Simulation summary

Q: What does r²SCAN with spin–orbit coupling give for Ti5Si3 (space group P63/mcm) (remark: not checked against measurements)?
A: The Fermi surface area summed over both spins is 13.8 Å⁻², the mean Fermi velocity is 2.94 ×10⁵ m/s and the density of states at the Fermi level is 0.468 states/(eV atom).

Q: What does LAK give for η2-CuAl (remark: not checked against measurements)?
A: The Fermi surface area summed over both spins is 24.8 Å⁻², the mean Fermi velocity is 11.7 ×10⁵ m/s and the density of states at the Fermi level is 0.189 states/(eV atom).

Task: estimate the hybrid DFT (HSE06) result for Li2PdIn (space group F-43m, #216) (remark: not checked against measurements).
Answer: Fermi surface area summed over both spins 34.2 Å⁻², mean Fermi velocity 11.2 ×10⁵ m/s and density of states at the Fermi level 0.318 states/(eV atom)

Q: What does LAK give for Heusler Ni2ZnGe (remark: not checked against measurements)?
A: The Fermi surface area summed over both spins is 42.5 Å⁻², the mean Fermi velocity is 7.16 ×10⁵ m/s and the density of states at the Fermi level is 0.437 states/(eV atom).

Task: estimate the LAK result for PtAg3 (space group Pm-3m, #221) (remark: not checked against measurements).
Answer: Fermi surface area summed over both spins 28.7 Å⁻², mean Fermi velocity 11.5 ×10⁵ m/s and density of states at the Fermi level 0.286 states/(eV atom)

Q: What does r²SCAN with spin–orbit coupling give for Li2RhGa (space group F-43m, #216) (remark: not checked against measurements)?
A: The Fermi surface area summed over both spins is 31.9 Å⁻², the mean Fermi velocity is 8.63 ×10⁵ m/s and the density of states at the Fermi level is 0.309 states/(eV atom).

Task: estimate the hybrid DFT (HSE06) result for ScOs2 (space group P6_3/mmc, #194) (remark: not checked against measurements).
Answer: Fermi surface area summed over both spins 26.3 Å⁻², mean Fermi velocity 4.05 ×10⁵ m/s and density of states at the Fermi level 0.759 states/(eV atom)

Q: What does RPBE give for beta-ZrSi (remark: not checked against measurements)?
A: The Fermi surface area summed over both spins is 12.8 Å⁻², the mean Fermi velocity is 5.96 ×10⁵ m/s and the density of states at the Fermi level is 0.259 states/(eV atom).

Q: What does hybrid DFT (HSE06) give for Pd3In (space group Pm-3m, #221) (remark: not checked against measurements)?
A: The Fermi surface area summed over both spins is 27.1 Å⁻², the mean Fermi velocity is 7.96 ×10⁵ m/s and the density of states at the Fermi level is 0.530 states/(eV atom).

Task: estimate the DFT-PBEsol result for TiAl3-type TaPd3 (remark: not checked against measurements).
Answer: Fermi surface area summed over both spins 20.5 Å⁻², mean Fermi velocity 6.07 ×10⁵ m/s and density of states at the Fermi level 0.340 states/(eV atom)

Q: What does DFT (r2SCAN) give for Mg2Rh (space group I4/mmm, #139) (remark: not checked against measurements)?
A: The Fermi surface area summed over both spins is 23.2 Å⁻², the mean Fermi velocity is 8.32 ×10⁵ m/s and the density of states at the Fermi level is 0.301 states/(eV atom).

Task: estimate the RPBE result for Zr2Si (space group I4/mcm) (remark: not checked against measurements).
Answer: Fermi surface area summed over both spins 16.6 Å⁻², mean Fermi velocity 4.56 ×10⁵ m/s and density of states at the Fermi level 0.516 states/(eV atom)

Task: estimate the RPBE result for CrB-type TaB (remark: not checked against measurements).
Answer: Fermi surface area summed over both spins 20.9 Å⁻², mean Fermi velocity 7.32 ×10⁵ m/s and density of states at the Fermi level 0.217 states/(eV atom)

Q: What does DFT (r2SCAN) give for Ti2InC (space group P63/mmc) (remark: not checked against measurements)?
A: The Fermi surface area summed over both spins is 15.4 Å⁻², the mean Fermi velocity is 5.32 ×10⁵ m/s and the density of states at the Fermi level is 0.280 states/(eV atom).

Q: What does DFT (r2SCAN) give for L12 ScPd3 (space group Pm-3m) (remark: not checked against measurements)?
A: The Fermi surface area summed over both spins is 25.6 Å⁻², the mean Fermi velocity is 5.86 ×10⁵ m/s and the density of states at the Fermi level is 0.617 states/(eV atom).

Q: What does DFT (r2SCAN) give for CoSn-type NiIn (remark: not checked against measurements)?
A: The Fermi surface area summed over both spins is 23.0 Å⁻², the mean Fermi velocity is 7.25 ×10⁵ m/s and the density of states at the Fermi level is 0.410 states/(eV atom).

Task: estimate the hybrid DFT (HSE06) result for hexagonal RhB (remark: not checked against measurements).
Answer: Fermi surface area summed over both spins 15.6 Å⁻², mean Fermi velocity 9.87 ×10⁵ m/s and density of states at the Fermi level 0.103 states/(eV atom)

Task: estimate the RPBE result for LuRu3B2 (space group P6/mmm, #191) (remark: not checked against measurements; the lattice has imaginary phonons at 295 K in one or more functionals).
Answer: Fermi surface area summed over both spins 26.6 Å⁻², mean Fermi velocity 4.39 ×10⁵ m/s and density of states at the Fermi level 0.613 states/(eV atom)

Q: What does RPBE give for B20 PtAl (remark: not checked against measurements)?
A: The Fermi surface area summed over both spins is 9.26 Å⁻², the mean Fermi velocity is 5.79 ×10⁵ m/s and the density of states at the Fermi level is 0.183 states/(eV atom).

Task: estimate the DFT-PBEsol result for TiN (remark: not checked against measurements).
Answer: Fermi surface area summed over both spins 51.4 Å⁻², mean Fermi velocity 7.62 ×10⁵ m/s and density of states at the Fermi level 0.400 states/(eV atom)

Q: What does DFT (r2SCAN) give for CaPd5 (space group P6/mmm, #191) (remark: not checked against measurements)?
A: The Fermi surface area summed over both spins is 31.9 Å⁻², the mean Fermi velocity is 4.88 ×10⁵ m/s and the density of states at the Fermi level is 0.866 states/(eV atom).

Q: What does DFT-PBEsol give for LiRuIn2 (space group Fm-3m, #225) (remark: not checked against measurements)?
A: The Fermi surface area summed over both spins is 31.2 Å⁻², the mean Fermi velocity is 7.24 ×10⁵ m/s and the density of states at the Fermi level is 0.490 states/(eV atom).

Task: estimate the r²SCAN with spin–orbit coupling result for niccolite (NiAs) (remark: not checked against measurements; the lattice has imaginary phonons at 295 K in one or more functionals).
Answer: Fermi surface area summed over both spins 35.8 Å⁻², mean Fermi velocity 7.59 ×10⁵ m/s and density of states at the Fermi level 0.453 states/(eV atom)

Task: estimate the DFT-PBEsol result for CaZn2Al2 (space group I4/mmm) (remark: not checked against measurements).
Answer: Fermi surface area summed over both spins 26.8 Å⁻², mean Fermi velocity 9.26 ×10⁵ m/s and density of states at the Fermi level 0.354 states/(eV atom)

Task: estimate the hybrid DFT (HSE06) result for Os (space group P6_3/mmc, #194) (remark: not checked against measurements).
Answer: Fermi surface area summed over both spins 53.3 Å⁻², mean Fermi velocity 9.62 ×10⁵ m/s and density of states at the Fermi level 0.490 states/(eV atom)

Task: estimate the TASK result for L12-ordered CuAu3 (remark: not checked against measurements).
Answer: Fermi surface area summed over both spins 31.2 Å⁻², mean Fermi velocity 12.8 ×10⁵ m/s and density of states at the Fermi level 0.263 states/(eV atom)

Q: What does TASK give for Ca2Pd3Ge (space group R-3m, #166) (remark: not checked against measurements)?
A: The Fermi surface area summed over both spins is 15.0 Å⁻², the mean Fermi velocity is 7.77 ×10⁵ m/s and the density of states at the Fermi level is 0.251 states/(eV atom).

Task: estimate the r²SCAN with spin–orbit coupling result for LuPdIn (space group P-62m, #189) (remark: not checked against measurements).
Answer: Fermi surface area summed over both spins 19.5 Å⁻², mean Fermi velocity 5.25 ×10⁵ m/s and density of states at the Fermi level 0.665 states/(eV atom)

Q: What does LAK give for LiIrIn2 (space group Fm-3m, #225) (remark: not checked against measurements)?
A: The Fermi surface area summed over both spins is 31.3 Å⁻², the mean Fermi velocity is 10.1 ×10⁵ m/s and the density of states at the Fermi level is 0.345 states/(eV atom).

Task: estimate the TASK result for Heusler ScCu2In (space group Fm-3m, #225) (remark: not checked against measurements).
Answer: Fermi surface area summed over both spins 22.5 Å⁻², mean Fermi velocity 7.29 ×10⁵ m/s and density of states at the Fermi level 0.351 states/(eV atom)

Q: What does DFT-PBEsol give for LuOs2Si2 (space group I4/mmm, #139) (remark: not checked against measurements)?
A: The Fermi surface area summed over both spins is 27.4 Å⁻², the mean Fermi velocity is 5.53 ×10⁵ m/s and the density of states at the Fermi level is 0.522 states/(eV atom).

Task: estimate the LAK result for Ag2ScAl (space group Fm-3m, #225) (remark: not checked against measurements).
Answer: Fermi surface area summed over both spins 20.1 Å⁻², mean Fermi velocity 6.63 ×10⁵ m/s and density of states at the Fermi level 0.367 states/(eV atom)